Simulation summary

Calculations on orthorhombic MgCo2O3 (space group #36) with DFT-HSE06 yield a theoretical energy band gap of 2.80 eV. With DFT-HSE06, we obtain for tetragonal Na2RuF6 (space group #136) a theoretical energy band gap of 2.66 eV. With HSE06+D3, we obtain for rhombohedral SiO2(NO2)(NO3) (space group #166) a theoretical energy band gap of 3.20 eV. With DFT-HSE06, we obtain for orthorhombic SiB2O5 (space group #40) a theoretical energy band gap of 7.71 eV. Calculations on Cu2CoGeS4 (space group I-42m) with HSEsol yield a theoretical energy band gap of 1.97 eV. Calculations on orthorhombic CaAuSF (space group #67) with DFT-HSE06 yield a theoretical energy band gap of 1.49 eV. Calculations on orthorhombic Cs2ZnPb (space group #63) (start: r²SCAN) with GW (G₀W₀@r2SCAN) yield a theoretical energy band gap of 0.86 eV. With DFT-r2SCAN, we obtain for orthorhombic TiSnSi (space group #43) a theoretical energy band gap of 0.00 eV.